DFT results

According to r2SCAN shifted to the HSE06 gap, Cu<sub>2</sub>ZrSe<sub>2</sub>S (space group C2/m) has a refractive index n along [010] at λ = 589 nm of 3.45, a refractive index n at 9° from [100] (λ = 589 nm) of 3.42 and a 589 nm index of refraction with vibration direction nearly normal to (001) of 3.75.
According to r2SCAN+rVV10 shifted to the HSE06 gap, C<sub>12</sub>H<sub>10</sub>Cl<sub>2</sub>HgN<sub>2</sub>O<sub>4</sub> (space group P-1) has a refractive index n at 29° from [100] (λ = 589 nm) of 1.64, a refractive index (589 nm, 47° from c) of 1.91 and a refractive index (589 nm, 44° from c) of 2.04.
According to r2SCAN shifted to the HSE06 gap, CuPtF<sub>6</sub> (space group P-1) has a refractive index n at 6° from [100] (λ = 589 nm) of 1.82, a n(589 nm) at 25° from the b axis of 1.83 and a 589 nm index of refraction with vibration direction nearly normal to (001) of 1.88.
According to r2SCAN+rVV10 shifted to the HSE06 gap, La<sub>4</sub>MgTe<sub>7</sub> (space group Cm) has a refractive index n along [010] at λ = 589 nm of 3.36, a refractive index (589 nm, 36° from c) of 3.38 and a refractive index n at 20° from [100] (λ = 589 nm) of 3.54.